First-principles data

Within r2SCAN+rVV10, the (001) face of Cu$_{3}$Ni$_{2}$ (C2/m) (d$_{slab}$ = 4.0 Å) (remark: doubtful) is found to have a mean density of states in a window of roughly ±0.2 eV centred on E$_{F}$ of 1.407 states/eV per atom. Within DFT (PBE), a (110)-oriented slab of tantalum(IV) carbide (TaC) (approx. thickness 10 Å, Nb instead of the outermost Ta) is found to have a mean density of states in a window of roughly ±0.2 eV centred on E$_{F}$ of 0.365 states/eV per atom. Within BLYP, the (110) surface of Ta (Im-3m) (11.6 Å film) is found to have a mean density of states in a window of roughly ±0.2 eV centred on E$_{F}$ of 1.456 states/eV per atom. NiCoSi$_{4}$ (R$\bar{3}$m) was studied in r2SCAN+rVV10, where its mean density of states in a window of roughly ±0.2 eV centred on E$_{F}$ equals 0.168 states/eV per atom. A (001)-oriented slab of Mo$_{2}$W (thickness ≈ 13 Å, indexed as {110} in the underlying cubic cell, Co substituted for the outermost Mo) was studied in PW91, where its mean density of states in a window of roughly ±0.2 eV centred on E$_{F}$ equals 1.081 states/eV per atom, its spin polarization near E$_{F}$ equals -33.57 % and its largest on-site spin moment equals 1.120 μ_B. Within RPBE, a sheet of TiS2 (P-3m1) (1 layer) (remark: doubtful) is found to have a mean density of states in a window of roughly ±0.2 eV centred on E$_{F}$ of 0.146 states/eV per atom. The (100) face of ordered PdSn$_{0.5}$Ge$_{0.5}$ (Pmn2$_{1}$) (d$_{slab}$ = 3.6 Å) was studied in DFT-LDA (remark: doubtful), where its mean density of states in a window of roughly ±0.2 eV centred on E$_{F}$ equals 0.773 states/eV per atom. tetragonal LaC2 (I4/mmm) was studied in DFT-LDA, where its mean density of states in a window of roughly ±0.2 eV centred on E$_{F}$ equals 0.292 states/eV per atom and its average band velocity magnitude at E$_{F}$ equals 8.605 10⁵ m/s. The (110) surface of B2 MgSc (Pm-3m) (7.6 Å film) was studied in DFT (r2SCAN), where its mean density of states in a window of roughly ±0.2 eV centred on E$_{F}$ equals 1.398 states/eV per atom. The (11-20) surface of BaAlSi (P-6m2) (4.3 Å film) was studied in SCAN (remark: doubtful), where its mean density of states in a window of roughly ±0.2 eV centred on E$_{F}$ equals 1.176 states/eV per atom. The (100) face of Al$_{2}$Ga (C2/m) (d$_{slab}$ = 21.0 Å) was studied in DFT (PBE) (remark: doubtful), where its mean density of states in a window of roughly ±0.2 eV centred on E$_{F}$ equals 0.386 states/eV per atom. The (001) face of FeB-type titanium monosilicide (Pnma) (d$_{slab}$ = 10.0 Å) was studied in DFT (PBE), where its mean density of states in a window of roughly ±0.2 eV centred on E$_{F}$ equals 0.873 states/eV per atom. The (010) face of TiNbO$_{4}$ (Cmmm) (d$_{slab}$ = 6.8 Å) was studied in DFT (PBE), where its mean density of states in a window of roughly ±0.2 eV centred on E$_{F}$ equals 0.705 states/eV per atom. A sheet of V2CO2 (I-4m2) (2 layers) was studied in DFT-LDA, where its mean density of states in a window of roughly ±0.2 eV centred on E$_{F}$ equals 0.785 states/eV per atom, its spin polarization near E$_{F}$ equals 43.64 % and its largest on-site spin moment equals 0.455 μ_B. The (11$\bar{2}$0) face of CuCo$_{2}$ (P$\bar{3}$m1) (d$_{slab}$ = 3.7 Å) was studied in DFT (PBEsol), where its mean density of states in a window of roughly ±0.2 eV centred on E$_{F}$ equals 0.960 states/eV per atom, its spin polarization near E$_{F}$ equals -64.28 % and its largest on-site spin moment equals 1.849 μ_B. The (0001) face of rhenium (Re) (P6$_{3}$/mmc) (d$_{slab}$ = 15.7 Å) was studied in DFT (PBE), where its mean density of states in a window of roughly ±0.2 eV centred on E$_{F}$ equals 0.648 states/eV per atom.